First-principles data

Task: estimate the PBE0-D3(BJ)/SMD//B3LYP-D4 result for the aq. reaction producing H<sub>2</sub> + Ge(OH)<sub>3</sub>(SiH<sub>3</sub>) from H<sub>2</sub>O + GeH(OH)<sub>2</sub>(SiH<sub>3</sub>) (undissociated molecules at 1 mol/L in pure water, no explicit solvent) (remark: checked against only a few measurements).
Answer: Gibbs energy of reaction at 25 °C -19.6 kJ/mol

Q: What does r2SCAN-D4/SMD//B3LYP-D4 give for H₃PO₄ + GeF(OH)₂(OSiH₃) = P(O)(OH)₂(OGeF(OH)₂) + SiH₃(OH) (aqueous, forward reaction) (purely implicit solvation in pure water, undissociated molecules at 1 M) (remark: checked against only a few measurements)?
A: The Gibbs energy of reaction at 25 °C is 6.3 kJ/mol.

Task: estimate the r2SCAN-D4/SMD//B3LYP-D4 result for the forward reaction of the aqueous equilibrium Si(OH)<sub>2</sub>(CH<sub>3</sub>)(OSi(OH)<sub>3</sub>) + HF ⇌ SiF(OH)<sub>2</sub>(CH<sub>3</sub>) + Si(OH)<sub>4</sub> (undissociated molecules at 1 mol/L in pure water, no explicit solvent) (remark: checked against only a few measurements; the continuum hydrates HF too weakly).
Answer: Gibbs energy of reaction at 25 °C -37.4 kJ/mol

Q: What does DLPNO-CCSD(T)/CBS//B3LYP-D4 plus ωB97M-V/SMD solvation give for the solution-phase reaction SiF(NH<sub>2</sub>)<sub>2</sub>(NHSiH<sub>3</sub>) + H<sub>2</sub>SO<sub>4</sub> → SiH<sub>3</sub>(NH<sub>2</sub>) + SiF(NH<sub>2</sub>)<sub>2</sub>(OS(O)<sub>2</sub>(OH)) with water as the solvent (undissociated molecules at 1 mol/L in pure water, no explicit solvent) (remark: checked against only a few measurements)?
A: The Gibbs energy of reaction at 25 °C is -80.8 kJ/mol.

Q: What does r2SCAN-D4/SMD//B3LYP-D4 give for the aq. reaction producing SiH(OH)(GeH<sub>3</sub>)<sub>2</sub> + H<sub>2</sub> from H<sub>2</sub>O + SiH<sub>2</sub>(GeH<sub>3</sub>)<sub>2</sub> (undissociated molecules at 1 mol/L in pure water, no explicit solvent) (remark: checked against only a few measurements)?
A: The Gibbs energy of reaction at 25 °C is -49.0 kJ/mol.

Task: estimate the ωB97M-V/SMD//B3LYP-D4 result for the process HCl + Zr(OH)<sub>3</sub>(OZr(OH)<sub>3</sub>) → ZrCl(OH)<sub>3</sub> + Zr(OH)<sub>4</sub> in the aqueous phase (undissociated molecules at 1 mol/L in pure water, no explicit solvent) (remark: checked against only a few measurements).
Answer: Gibbs energy of reaction at 25 °C -37.3 kJ/mol and electronic energy of reaction -23.3 kJ/mol

Q: What does r2SCAN-D4/SMD//B3LYP-D4 give for the aqueous reaction H3PO4 + Si(OH)3(OSiH3) → H2O + Si(OH)2(OSiH3)(OP(O)(OH)2) (undissociated molecules at 1 mol/L in pure water, no explicit solvent) (remark: checked against only a few measurements)?
A: The Gibbs energy of reaction at 25 °C is 9.9 kJ/mol.

Task: estimate the LC-ωPBE-D3(BJ)/SMD//B3LYP-D4 result for the aqueous reaction H2O + H8Si4 (SMILES [SiH2]1[SiH2][SiH2][SiH2]1) → SiH2(OH)(SiH2SiH2SiH3) (undissociated molecules at 1 mol/L in pure water, no explicit solvent) (remark: checked against only a few measurements).
Answer: Gibbs energy of reaction at 25 °C -89.0 kJ/mol

Q: What does DLPNO-CCSD(T)/CBS//B3LYP-D4 plus ωB97M-V/SMD solvation give for the aqueous reaction Si(OH)2(NH2)(OSiH3) + H3PO4 → Si(OH)2(NH2)(OP(O)(OH)2) + SiH3(OH) (undissociated molecules at 1 mol/L in pure water, no explicit solvent) (remark: checked against only a few measurements)?
A: The Gibbs energy of reaction at 25 °C is 0.9 kJ/mol.

Q: What does ωB97M-V/C-PCM//B3LYP-D4 give for the aq. reaction producing CH<sub>3</sub>COOH + Si(OH)(PH<sub>2</sub>)(SiH<sub>3</sub>)(OSiH<sub>3</sub>) from CH<sub>3</sub>C(O)OOH + Si(OH)(PH<sub>2</sub>)(SiH<sub>3</sub>)<sub>2</sub> (undissociated molecules at 1 mol/L in pure water, no explicit solvent) (remark: checked against only a few measurements)?
A: The Gibbs energy of reaction at 25 °C is -528.8 kJ/mol.

Q: What does r2SCAN-D4/SMD//B3LYP-D4 give for the aqueous reaction HOCl + GeH2(GeH3)2 → HCl + GeH2(GeH3)(OGeH3) (undissociated molecules at 1 mol/L in pure water, no explicit solvent) (remark: checked against only a few measurements)?
A: The Gibbs energy of reaction at 25 °C is -252.8 kJ/mol.

Q: What does ωB97M-V/SMD//B3LYP-D4 give for the aqueous process that converts H<sub>2</sub>O<sub>2</sub> + Al(OH)<sub>2</sub>(NHAl(OH)<sub>2</sub>(H<sub>2</sub>O))(H<sub>2</sub>O) to Al(OH)<sub>2</sub>(OOH)(H<sub>2</sub>O) + Al(OH)<sub>2</sub>(NH<sub>2</sub>)(H<sub>2</sub>O) (undissociated molecules at 1 mol/L in pure water, no explicit solvent) (remark: checked against only a few measurements)?
A: The Gibbs energy of reaction at 25 °C is -21.0 kJ/mol and the electronic energy of reaction is -9.9 kJ/mol.

Q: What does DLPNO-CCSD(T)/CBS//B3LYP-D4 plus ωB97M-V/SMD solvation give for the process HF + Zr(OH)<sub>3</sub>(OHf(OH)<sub>3</sub>) → HfF(OH)<sub>3</sub> + Zr(OH)<sub>4</sub> in the aqueous phase (undissociated molecules at 1 mol/L in pure water, no explicit solvent) (remark: checked against only a few measurements; the continuum hydrates HF too weakly)?
A: The Gibbs energy of reaction at 25 °C is -41.0 kJ/mol.

Q: What does ωB97M-V/SMD//B3LYP-D4 give for the aqueous reaction H2O2 + SiF2(OH)(SiH3) → H2O + SiF2(OH)(OSiH3) (undissociated molecules at 1 mol/L in pure water, no explicit solvent) (remark: checked against only a few measurements)?
A: The Gibbs energy of reaction at 25 °C is -538.1 kJ/mol and the electronic energy of reaction is -557.4 kJ/mol.

Q: What does ωB97M-V/C-PCM//B3LYP-D4 give for the aqueous reaction HF + GeF3(OSiH3) → SiH3(OH) + GeF4 (undissociated molecules at 1 mol/L in pure water, no explicit solvent) (remark: checked against only a few measurements)?
A: The Gibbs energy of reaction at 25 °C is 3.7 kJ/mol.

Task: estimate the ωB97M-V/SMD//B3LYP-D4 result for the aq. reaction producing GeH<sub>2</sub>F<sub>2</sub> + GeH<sub>4</sub> from HF + GeH<sub>2</sub>F(GeH<sub>3</sub>) (undissociated molecules at 1 mol/L in pure water, no explicit solvent) (remark: checked against only a few measurements; the continuum hydrates HF too weakly).
Answer: Gibbs energy of reaction at 25 °C -40.3 kJ/mol and electronic energy of reaction -33.7 kJ/mol

Q: What does LC-ωPBE-D3(BJ)/SMD//B3LYP-D4 give for the aq. reaction producing GeHF(GeH<sub>3</sub>)<sub>2</sub> + H<sub>2</sub> from HF + GeH<sub>2</sub>(GeH<sub>3</sub>)<sub>2</sub> (undissociated molecules at 1 mol/L in pure water, no explicit solvent) (remark: checked against only a few measurements; the continuum hydrates HF too weakly)?
A: The Gibbs energy of reaction at 25 °C is -21.8 kJ/mol.

Q: What does r2SCAN-D4/SMD//B3LYP-D4 give for the aqueous process that converts H<sub>2</sub>O + Al(OH)<sub>2</sub>(OAlF<sub>2</sub>(H<sub>2</sub>O))(H<sub>2</sub>O) to AlF<sub>2</sub>(OH)(H<sub>2</sub>O) + Al(OH)<sub>3</sub>(H<sub>2</sub>O) (undissociated molecules at 1 mol/L in pure water, no explicit solvent) (remark: checked against only a few measurements)?
A: The Gibbs energy of reaction at 25 °C is 40.7 kJ/mol.

Task: estimate the LC-ωPBE-D3(BJ)/SMD//B3LYP-D4 result for the aqueous process that converts HF + Zn(OH)(OSn(OH)<sub>3</sub>)(H<sub>2</sub>O)<sub>2</sub> to Sn(OH)<sub>4</sub> + ZnF(OH)(H<sub>2</sub>O)<sub>2</sub> (undissociated molecules at 1 mol/L in pure water, no explicit solvent) (remark: checked against only a few measurements; the continuum hydrates HF too weakly).
Answer: Gibbs energy of reaction at 25 °C -56.8 kJ/mol

Q: What does PBE0-D3(BJ)/SMD//B3LYP-D4 give for the aq. reaction producing GaCl<sub>3</sub>(H<sub>2</sub>O) + SbH<sub>3</sub> from HCl + GaCl<sub>2</sub>(SbH<sub>2</sub>)(H<sub>2</sub>O) (undissociated molecules at 1 mol/L in pure water, no explicit solvent) (remark: checked against only a few measurements)?
A: The Gibbs energy of reaction at 25 °C is -41.2 kJ/mol.

Task: estimate the ωB97M-V/SMD//B3LYP-D4 result for the aqueous reaction Si(NH2)3(NHSiH3) + H2O → NH3 + Si(OH)(NH2)2(NHSiH3) (undissociated molecules at 1 mol/L in pure water, no explicit solvent) (remark: checked against only a few measurements).
Answer: Gibbs energy of reaction at 25 °C -50.9 kJ/mol and electronic energy of reaction -39.9 kJ/mol

Task: estimate the ωB97M-V/C-PCM//B3LYP-D4 result for the aq. reaction producing Si(OH)(SiH<sub>3</sub>)<sub>2</sub>(OSiH<sub>3</sub>) + SiH<sub>4</sub> from H<sub>2</sub>O + Si(SiH<sub>3</sub>)<sub>3</sub>(OSiH<sub>3</sub>) (undissociated molecules at 1 mol/L in pure water, no explicit solvent) (remark: checked against only a few measurements).
Answer: Gibbs energy of reaction at 25 °C -103.8 kJ/mol

Q: What does PBE0-D3(BJ)/SMD//B3LYP-D4 give for the aqueous reaction HF + Nb(O)(OH)2(NHNb(O)(OH)2) → Nb(O)(OH)2(NH2) + Nb(O)F(OH)2 (undissociated molecules at 1 mol/L in pure water, no explicit solvent) (remark: checked against only a few measurements; the continuum hydrates HF too weakly)?
A: The Gibbs energy of reaction at 25 °C is -93.4 kJ/mol.

Task: estimate the ωB97M-V/C-PCM//B3LYP-D4 result for the aq. reaction producing SiF(OOH)(OSiH<sub>3</sub>)<sub>2</sub> + SiH<sub>3</sub>(OH) from SiF(OSiH<sub>3</sub>)<sub>3</sub> + H<sub>2</sub>O<sub>2</sub> (undissociated molecules at 1 mol/L in pure water, no explicit solvent) (remark: checked against only a few measurements).
Answer: Gibbs energy of reaction at 25 °C 35.1 kJ/mol

Q: What does DLPNO-CCSD(T)/CBS//B3LYP-D4 plus ωB97M-V/SMD solvation give for the aq. reaction producing H<sub>2</sub>O + GeH(SiH<sub>3</sub>)<sub>2</sub>(OSiH<sub>3</sub>) from H<sub>2</sub>O<sub>2</sub> + GeH(SiH<sub>3</sub>)<sub>3</sub> (undissociated molecules at 1 mol/L in pure water, no explicit solvent) (remark: checked against only a few measurements)?
A: The Gibbs energy of reaction at 25 °C is -415.7 kJ/mol.

Task: estimate the LC-ωPBE-D3(BJ)/SMD//B3LYP-D4 result for the aq. reaction producing CH<sub>3</sub>COOH + Si(GeH<sub>3</sub>)<sub>2</sub>(OGeH<sub>3</sub>)(OSiH<sub>3</sub>) from CH<sub>3</sub>C(O)OOH + Si(GeH<sub>3</sub>)<sub>3</sub>(OSiH<sub>3</sub>) (undissociated molecules at 1 mol/L in pure water, no explicit solvent) (remark: checked against only a few measurements).
Answer: Gibbs energy of reaction at 25 °C -444.5 kJ/mol

Task: estimate the ωB97M-V/C-PCM//B3LYP-D4 result for the aqueous reaction H2O + Si(OSiH3)3(NHSiH3) → SiH3(NH2) + Si(OH)(OSiH3)3 (undissociated molecules at 1 mol/L in pure water, no explicit solvent) (remark: checked against only a few measurements).
Answer: Gibbs energy of reaction at 25 °C -38.7 kJ/mol

Q: What does ωB97M-V/SMD//B3LYP-D4 give for H<sub>3</sub>PO<sub>4</sub>(aq) + Si(OH)<sub>2</sub>(GeH<sub>3</sub>)<sub>2</sub>(aq) → Si(OH)<sub>2</sub>(GeH<sub>3</sub>)(OP(O)(OH)<sub>2</sub>)(aq) + GeH<sub>4</sub>(aq) (undissociated molecules at 1 mol/L in pure water, no explicit solvent) (remark: checked against only a few measurements)?
A: The Gibbs energy of reaction at 25 °C is -107.0 kJ/mol and the electronic energy of reaction is -109.2 kJ/mol.

Task: estimate the LC-ωPBE-D3(BJ)/SMD//B3LYP-D4 result for the aq. reaction producing NH<sub>3</sub> + InF(OH)<sub>2</sub>(H<sub>2</sub>O) from HF + In(OH)<sub>2</sub>(NH<sub>2</sub>)(H<sub>2</sub>O) (undissociated molecules at 1 mol/L in pure water, no explicit solvent) (remark: checked against only a few measurements; the continuum hydrates HF too weakly).
Answer: Gibbs energy of reaction at 25 °C -5.2 kJ/mol

Q: What does r2SCAN-D4/SMD//B3LYP-D4 give for the aq. reaction producing PH<sub>3</sub> + GaCl<sub>3</sub>(H<sub>2</sub>O) from HCl + GaCl<sub>2</sub>(PH<sub>2</sub>)(H<sub>2</sub>O) (undissociated molecules at 1 mol/L in pure water, no explicit solvent) (remark: checked against only a few measurements)?
A: The Gibbs energy of reaction at 25 °C is -67.6 kJ/mol.

Q: What does r2SCAN-D4/SMD//B3LYP-D4 give for the aq. reaction producing SiF<sub>2</sub>(NH<sub>2</sub>)(SiH<sub>3</sub>) + SiH<sub>4</sub> from SiF<sub>2</sub>(SiH<sub>3</sub>)<sub>2</sub> + NH<sub>3</sub> (undissociated molecules at 1 mol/L in pure water, no explicit solvent) (remark: checked against only a few measurements)?
A: The Gibbs energy of reaction at 25 °C is -85.7 kJ/mol.

Task: estimate the DLPNO-CCSD(T)/CBS//B3LYP-D4 plus ωB97M-V/SMD solvation result for the aqueous reaction HF + Si(OH)3(NHSiF3) → SiF4 + Si(OH)3(NH2) (undissociated molecules at 1 mol/L in pure water, no explicit solvent) (remark: checked against only a few measurements; the continuum hydrates HF too weakly).
Answer: Gibbs energy of reaction at 25 °C -46.7 kJ/mol